Calculated properties

## Si(111), with one F on each top Si atom, etch step (*Si)2SiF2 + HCl(g) → (*Si)SiClF2 + *SiH (HCl breaking the Si-Si back bond; once the site has reacted with 1 F2), 1.15 nm² cell
HSE06-D3(BJ)//r2SCAN+rVV10 results
remark: an adsorbed atom starts beneath the surface; its k-points omit Γ, so the gap may be too wide
calculated gap of the thin slab with its surface states (before the step): 1.90 eV
highest occupied level of the slab (before the step, relative to vacuum): -7.34 eV
lowest unoccupied level of the slab (before the step, relative to vacuum): -5.44 eV
calculated gap of the thin slab with its surface states (at the transition state): 1.90 eV

## amorphous Si3N4 with 4.3 NH2 and 4.3 NH per nm², etch step (*N)3Si(NH2) + HF(g) → (*N)2SiF(NH2) + *NH (HF breaking the Si-N back bond), at the Si that starts bonded to N at 1.72, N at 1.75, N at 1.77 and N at 1.77 Å, whose 1.77 Å bond breaks, 1.16 nm² cell
r2SCAN+rVV10 results
remark: one patch of a glass that a learned potential made; one site of one small amorphous model; the saddle covers only a later part of the step; the surface is metastable, as it has a lower form
calculated gap of the thin slab with its surface states (at the transition state): 3.66 eV

## amorphous SiO2 with 1.4 free OH per nm², etch step (*O)3Si(OH) + HCl(g) → (*O)3SiCl + H2O(g) (HCl replacing OH), at the Si that starts bonded to O at 1.62, O at 1.64, O at 1.64 and O at 1.66 Å, whose 1.62 Å bond breaks, 1.45 nm² cell
HSE06-D3(BJ)//r2SCAN+rVV10 results
remark: one patch of a glass that a learned potential made; one site of one small amorphous model; the surface is metastable, as it has a lower form
calculated gap of the thin slab with its surface states (before the step): 6.90 eV
highest occupied level of the slab (before the step, relative to vacuum): -8.95 eV
lowest unoccupied level of the slab (before the step, relative to vacuum): -2.05 eV

## Ge(100)-2×1 with the dangling bond of every dimer atom saturated by one H, etch step (*Ge)2GeF2 + F2(g) → (*Ge)GeF3 + *GeF (F2 breaking the Ge-Ge back bond; once the site has reacted with 1 HF), 1.28 nm² cell
HSE06-D3(BJ)//r2SCAN+rVV10 results
remark: its k-points omit Γ, so the gap may be too wide
calculated gap of the thin slab with its surface states (before the step): 1.83 eV
highest occupied level of the slab (before the step, relative to vacuum): -5.45 eV
lowest unoccupied level of the slab (before the step, relative to vacuum): -3.62 eV
calculated gap of the thin slab with its surface states (after the step, with any gaseous product gone): 1.88 eV
highest occupied level of the slab (after the step, with any gaseous product gone, relative to vacuum): -5.78 eV
lowest unoccupied level of the slab (after the step, with any gaseous product gone, relative to vacuum): -3.89 eV

## bare α-Al2O3(0001), etch step *OH + *OH → *O + H2O(g) (H2O forming from OH and a neighbouring OH; once the site has reacted with 2 HBr), 1.37 nm² cell
r2SCAN+rVV10 results
calculated gap of the thin slab with its surface states (at the transition state): 4.39 eV
calculated gap of the thin slab with its surface states (after the step, with any gaseous product gone): 4.08 eV

## H-covered Si(001)-2×1, neutral Bi atom on Si's site, 2.36 nm² cell
HSE06-D3(BJ)//r2SCAN+rVV10 results
remark: its electronic state is in doubt; its k-points omit Γ, so the gap may be too wide
calculated gap of the thin slab with its surface states (with Bi in the second atomic layer): 0.45 eV
highest occupied level of the slab (with Bi in the second atomic layer, relative to vacuum): -3.96 eV
lowest unoccupied level of the slab (with Bi in the second atomic layer, relative to vacuum): -3.51 eV
calculated gap of the thin slab with its surface states (with Bi in the third atomic layer (between the dimer rows)): 0.21 eV
highest occupied level of the slab (with Bi in the third atomic layer (between the dimer rows), relative to vacuum): -3.69 eV
lowest unoccupied level of the slab (with Bi in the third atomic layer (between the dimer rows), relative to vacuum): -3.48 eV

## clean (110) surface of InP, reaction Be (adatom) + In (top layer) → Be (top layer) + In (adatom) (incorporation of an adatom), 1.47 nm² cell
HSE06-D3(BJ)//r2SCAN+rVV10 results
remark: its k-points omit Γ, so the gap may be too wide
calculated gap of the thin slab with its surface states (with Be as an adatom): 2.08 eV
highest occupied level of the slab (with Be as an adatom, relative to vacuum): -5.45 eV
lowest unoccupied level of the slab (with Be as an adatom, relative to vacuum): -3.37 eV
calculated gap of the thin slab with its surface states (with Be in the top layer, and the In atom that it displaced as an adatom nearby): 2.03 eV
highest occupied level of the slab (with Be in the top layer, and the In atom that it displaced as an adatom nearby, relative to vacuum): -5.43 eV
lowest unoccupied level of the slab (with Be in the top layer, and the In atom that it displaced as an adatom nearby, relative to vacuum): -3.40 eV

## Si0.5Ge0.5(100)-(2×1), with one H on each dimer atom, etch step (*Ge)SiH3 → *GeH + SiH2(g) (SiH2 leaving; once the site has reacted with 2 H2), at the Si that starts bonded to H at 1.48, H at 1.48, H at 1.49 and Ge at 2.39 Å, whose 1.48 Å bond breaks, whose 2.39 Å bond breaks, 1.22 nm² cell
r2SCAN+rVV10 results
remark: its k-points omit Γ, so the gap may be too wide; may include the relief of strain in an etched pit; one random arrangement of the alloy
calculated gap of the thin slab with its surface states (after the step, with any gaseous product gone): 1.80 eV

## clean AlN(10-10) surface, etch step F2(g) → F (on 1 Al) + F (on 1 N) (F2 breaking its F-F bond), 0.93 nm² cell
HSE06-D3(BJ)//r2SCAN+rVV10 results
calculated gap of the thin slab with its surface states (before the step): 3.89 eV
highest occupied level of the slab (before the step, relative to vacuum): -6.34 eV
lowest unoccupied level of the slab (before the step, relative to vacuum): -2.45 eV
calculated gap of the thin slab with its surface states (with the products adsorbed): 3.79 eV

## fluorinated rutile GeO2(110), with 5.6 terminal F and 5.6 bridging F per nm², etch step *GeF2 + HF(g) → *GeF2-F + H (on 1 O) (HF splitting its H-F bond), at a site with one Ge that starts bonded to O at 1.84, O at 1.84, O at 1.86, O at 1.86, F at 1.92 and F at 1.92 Å, 1.07 nm² cell
HSE06-D3(BJ)//r2SCAN+rVV10 results
remark: other bonds change too; sensitive to the slab's thickness
calculated gap of the thin slab with its surface states (at the transition state): 4.10 eV

## amorphous Si2N2O with 1.7 NH2, 3.4 OH and 3.4 NH per nm², etch step (*NH)2(*O)Si(OH) + HF(g) + NH3(g) → (*NH)2(*O)SiF + H2O(g) + NH3(g) (HF replacing OH, with NH3 as the proton's relay), at the Si that starts bonded to O at 1.62, O at 1.66, N at 1.70 and N at 1.73 Å, whose 1.62 Å bond breaks, 1.18 nm² cell
HSE06-D3(BJ)//r2SCAN+rVV10 results
remark: one patch of a glass that a learned potential made; one site of one small amorphous model; the saddle covers only a later part of the step; the surface is metastable, as it has a lower form
calculated gap of the thin slab with its surface states (at the transition state): 4.73 eV

## fluorinated β-Ga2O3(010), with 2.9 terminal F and 8.7 bridging F per nm², etch step *GaF3 + HCl(g) → *GaF3-Cl + H (on 1 O) (HCl splitting its H-Cl bond), 1.37 nm² cell
HSE06-D3(BJ)//r2SCAN+rVV10 results
remark: the surface is metastable, as it has a lower form
calculated gap of the thin slab with its surface states (before the step): 4.51 eV
highest occupied level of the slab (before the step, relative to vacuum): -9.85 eV
lowest unoccupied level of the slab (before the step, relative to vacuum): -5.34 eV
calculated gap of the thin slab with its surface states (at the transition state): 3.28 eV